DFT results

We ran r2SCAN on the (11-20) surface plane of ordered Hg0.25Zn0.75S0.75Se0.25 (R3m, no. 160) (slab thickness = 7.8 Å) and found that its electron affinity is 4.08 eV.

We ran LDA on a (11-20)-cut slab of In4NP3 (approx. thickness 10 Å, Sb instead of the outermost P) and found that its electron affinity is 4.49 eV.

We ran HSEsol on the (11-20) surface plane of SrSbAsO6 (P312, no. 149) (slab thickness = 7.7 Å) and found that its electron affinity is 4.28 eV.

We ran HISS+SOC on the (1 1 0) surface plane of Cs2Zn2STe2 (C2/m, no. 12) (slab thickness = 8.2 Å) and found that its electron affinity is 1.27 eV.